Simulation summary

According to transition-state theory on HSE06-D3(BJ)//r2SCAN+rVV10, the reaction N-H* + MoO2Cl2 → N-MoO2Cl* + HCl at a full inhibitor layer of butylamine (bound by BuNH2 → C4H11N*; 1.7 per nm²) on a-Si3N4 with 4.3 NH2/nm² and 4.3 NH/nm² (lateral cell area 1.16 nm², under 10 Pa of gas) (remark: not checked against measurements; an unconfirmed saddle; its edge-sharing tetrahedra may be unusually reactive; one patch of a glass that a learned potential made; the separated products may be too high; the slab has a lower form; with estimated vibrations) has a log10 of the net rate per site in s⁻¹ at 250 °C, for this reaction in the absence of competing ones of 1.1, a log10 of the net rate per site in s⁻¹ at 400 °C, for this reaction in the absence of competing ones of 3.8 and a log10 of the net rate per site in s⁻¹ at 550 °C, for this reaction in the absence of competing ones of 4.0. According to transition-state theory on rev-vdW-DF2//r2SCAN+rVV10, the reaction O-H* + Ru(PhEt)(Et-chd) → O-Ru(PhEt)(Et-chd·H)* (Ru(PhEt)(Et-chd) = (1-ethyl-1,4-cyclohexadiene)(ethylbenzene)ruthenium) at a full inhibitor layer of bis(dimethylamino)dimethylsilane (bound by SiMe2(NMe2)2 + H* → SiC4H12N* + C2H7N; 2.1 per nm²) on amorphous SiO2 surface bearing 4.1 OH groups per nm² (lateral cell area 1.45 nm², under 10 Pa of gas) (remark: not checked against measurements; a structure isn't fully relaxed; from a constrained structure, not a true saddle; includes a rearrangement of the surface; one patch of a glass that a learned potential made; the final products' energy is unknown; the slab has a lower form; with estimated vibrations) has a log10 of the net rate per site in s⁻¹ at 150 °C, for this reaction in the absence of competing ones of -43.2, a log10 of the net rate per site in s⁻¹ at 250 °C, for this reaction in the absence of competing ones of -35.3 and a log10 of the net rate per site in s⁻¹ at 350 °C, for this reaction in the absence of competing ones of -30.0. According to transition-state theory on rev-vdW-DF2//r2SCAN+rVV10, the reaction Ru(dmbd)(CO)3 → Ru(dmbd)(CO)3* (between the inhibitors; Ru(dmbd)(CO)3 = tricarbonyl(2,3-dimethylbutadiene)ruthenium) at a full inhibitor layer of aniline (bound by aniline → C6H6N* + ½ H2; 1.9 per nm²) on bare Ru(0001) (1.57 nm² cell, gas at 10 Pa) (remark: not checked against measurements; from a constrained structure, not a true saddle; other bonds change too; the top may be a constrained point on the way into the layer; with estimated vibrations) has a log10 of the net rate per site in s⁻¹ at 150 °C, for this reaction in the absence of competing ones of -0.9, a log10 of the net rate per site in s⁻¹ at 250 °C, for this reaction in the absence of competing ones of -1.2 and a log10 of the net rate per site in s⁻¹ at 350 °C, for this reaction in the absence of competing ones of -1.4. At the transition-state theory on ωB97M-V//r2SCAN+rVV10 level, the reaction [C2H5O]* + Mo(CO)6 → [C2H5O]Mo(CO)5* + CO at a full inhibitor layer of ethanol (bound by EtOH + OH* → C2H5O* + H2O; 5.4 per nm²), less one molecule per cell, on amorphous Al2O3 surface bearing 7.2 OH groups per nm² (lateral cell area 1.11 nm², under 10 Pa of gas) (remark: not checked against measurements; one patch of a glass that a learned potential made; the slab has a lower form; with estimated vibrations) shows a log10 of the net rate per site in s⁻¹ at 150 °C, for this reaction in the absence of competing ones of -12.2, a log10 of the net rate per site in s⁻¹ at 250 °C, for this reaction in the absence of competing ones of -9.9 and a log10 of the net rate per site in s⁻¹ at 350 °C, for this reaction in the absence of competing ones of -8.4. At the transition-state theory on ωB97M-V//r2SCAN+rVV10 level, the reaction O-[C4H12NSi]* + HfCp2Me2 → O-Hf(C5H5)2Me* + [C4H12NSi]Me (HfCp2Me2 = bis(cyclopentadienyl)dimethylhafnium) at a full inhibitor layer of bis(dimethylamino)dimethylsilane (bound by SiMe2(NMe2)2 + H* → SiC4H12N* + C2H7N; 1.7 per nm²), less one molecule per cell, on amorphous HfO2 with 6.7 OH per nm² (1.19 nm² cell, gas at 10 Pa) (remark: not checked against measurements; an unconfirmed saddle; one patch of a glass that a learned potential made; other bonds change too; with estimated vibrations) shows a log10 of the net rate per site in s⁻¹ at 150 °C, for this reaction in the absence of competing ones of -22.3, a log10 of the net rate per site in s⁻¹ at 250 °C, for this reaction in the absence of competing ones of -18.1 and a log10 of the net rate per site in s⁻¹ at 350 °C, for this reaction in the absence of competing ones of -15.7. According to transition-state theory on r2SCAN+rVV10, the reaction HfCp2Cl2 → Hf(C5H5)2Cl* + Cl* (HfCp2Cl2 = dichlorobis(cyclopentadienyl)hafnium) at a full inhibitor layer of butanethiol (bound by BuSH → C4H9* + S* + ½ H2; 2.7 per nm²), less one molecule per cell, on clean W(110) surface (lateral cell area 1.48 nm², under 10 Pa of gas) (remark: not checked against measurements; other bonds change too; the inhibitors move aside, over an unknown barrier; the product can fall back, so it assumes a further step that takes 1 s; with estimated vibrations) has a log10 of the net rate per site in s⁻¹ at 150 °C, for this reaction in the absence of competing ones of -0.6, a log10 of the net rate per site in s⁻¹ at 250 °C, for this reaction in the absence of competing ones of -3.4 and a log10 of the net rate per site in s⁻¹ at 350 °C, for this reaction in the absence of competing ones of -5.2. According to transition-state theory on optB88-vdW//r2SCAN+rVV10, the reaction C5H7N2* + H2 → IMe + H* at a full inhibitor layer of 1,3-dimethylimidazol-2-ylidene (bound by IMe → C5H7N2* + ½ H2; 2.6 per nm²) on clean Mo(110) surface (lateral cell area 1.54 nm², under 10 Pa of gas) (remark: r2SCAN+rVV10 missed its lab check on layers' densities and losses; a lower path may exist; the loss may only thin the layer; the saddle may be that of another motion) has a log10 of the net rate per site in s⁻¹ at 150 °C, for this reaction in the absence of competing ones of -15.6, a log10 of the net rate per site in s⁻¹ at 250 °C, for this reaction in the absence of competing ones of -9.5, a log10 of the net rate per site in s⁻¹ at 350 °C, for this reaction in the absence of competing ones of -6.4 and a log10 of the net rate per site in s⁻¹ at 450 °C, for this reaction in the absence of competing ones of -4.3.